DFT results

Task: estimate the DFT (r2SCAN) result for WC-type hafnium monosulfide.
Answer: plasmonic quality −ε1/ε2 at 633 nm 0.00, reflectance at 633 nm 51 %, transmittance of daylight through a film 10 nm thick 23 %, contrast of the reflectance between polarisations at 633 nm 5 points, mean ε2 of the transitions between bands from 800 to 2500 nm 14.4 and mean absorption of a small sphere in water from 700 to 1350 nm 2.9 μm² per μm³

Task: estimate the r²SCAN+rVV10 result for FeLiP [P4/nmm].
Answer: plasmonic quality −ε1/ε2 at 633 nm 0.00 and reflectance at 633 nm 44 %